| compound | symmetry | system | theory | median heat-carrier MFP [nm] | median phonon group velocity (heat-carrying modes) [km/s] | τ_median of heat-conducting phonons [ps] |
|---|---|---|---|---|---|---|
| RbCr5Se8 | C2/m | at 300 K | r2SCAN meta-GGA | 12 | 1.9 | 6.6 |
| Gd3MgAlS7 | P63, No. 173 | at 600 K | r2SCAN meta-GGA | 20 | 2.4 | 7.4 |
| HfSnO4 | I41md, No. 109 | at 300 K | r2SCAN meta-GGA | 67 | 3.2 | 20 |
| Pb2PdBr6 | P21/c, No. 14 | at 300 K | r2SCAN+rVV10 | 12 | 1.3 | 8.4 |
| Mg2CoF6 | R3, No. 146 | at 600 K | r2SCAN+U | 13 | 3.0 | 3.8 |
| MgFe2O5 | Cmcm, No. 63 | at 300 K | r2SCAN+U | 34 | 3.7 | 6.7 |
| HfSnS3 | Pnma, No. 62 | at 300 K | r2SCAN+rVV10 | 21 | 1.7 | 11 |
| AgGeTeO6 | C2/c, No. 15 | at 600 K | r2SCAN meta-GGA | 20 | 2.8 | 7.1 |
| Y6MnSi2S14 | P3, No. 143 | at 300 K | r2SCAN meta-GGA | 45 | 3.1 | 9.8 |
| Li2Sn(OH)6·2H2O | P21/c, No. 14 | at 300 K | r2SCAN+rVV10 | 38 | 2.7 | 12 |
| MoO2-type technetium dioxide | - | at 300 K | r2SCAN meta-GGA | 82 | 3.9 | 17 |
| antifluorite lithium selenide | Fm-3m, No. 225 | at 300 K | r2SCAN meta-GGA | 35 | 2.8 | 12 |